Computed values

We ran DFT-LDA on NiRu7 [P-6m2] (-1.5% biaxial strain in the (10-10) plane, other dimensions held) and found that its computed band gap is 0.00 eV.
When ordered Mg₀.₂₅Zn₀.₇₅Pt [I4/mmm] (ε_biax = +2.4% in the (100) plane) is calculated with r2SCAN meta-GGA, the density of states within about 0.2 eV of the Fermi level is 0.228 states/eV per atom, the energy relative to the unstrained cell is 10.42 meV/atom and the mean in-plane stress, positive in tension is 4.589 GPa.
When Ge₇SSe₅Te [R3m] is calculated with DFT (PBEsol) (remark: doubtful: it relaxed to a cell whose proportions differ from the given one's by over 8%), the volume is 22.1 Å³/atom.
When ordered Mg₀.₅Zn₀.₅Se [R3m] (ε_biax = +2.4% in the (101̄0) plane) is calculated with r2SCAN meta-GGA, the computed smallest direct gap is 2.005 eV.
When Fe₄CoNi₂ [Fmm2] (ε_biax = +1% in the (001) plane) is calculated with HSE06 hybrid DFT, the computed band gap is 0.00 eV.
When Zr₆In₂N [P4/mmm] (+0.5% strain applied along the [110] axis) is calculated with PET-OMat-S (machine-learned potential), the energy relative to the unstrained cell is 0.209 meV/atom and the uniaxial stress, positive in tension is 0.621 GPa.
We ran SevenNet-l3i5 (machine-learned potential) on CsRbO2 [C2] (C2 order with 62% unlike pairs) and found that its volume is 24.9 Å³/atom.
We ran DFT (PBEsol) on ordered In₀.₂₅Ga₀.₂₅Al₀.₅P [R3m] and found that its computed band gap is 1.12 eV.
When BaPt₃Cu₂ [P6/mmm] (-2.4% strain applied along the [0001] axis) is calculated with HSE06 hybrid DFT, the computed band gap is 0.00 eV.
We ran r2SCAN meta-GGA on AuCuSe [Cmcm] (constrained to the AuCuS lattice) and found that its mean distance to the nearest neighbour is 2.356 Å and its mean distance from the Se site to its 5 nearest neighbours is 2.371 Å.
When HfSc₃Zn₈ [P3m1] is calculated with r2SCAN meta-GGA, the density of states within about 0.4 eV of the Fermi level is 0.753 states/eV per atom.
When ordered HgS₀.₆Se₀.₄ [Cm] is calculated with PET-OMAD-S (machine-learned potential), the volume is 26.7 Å³/atom.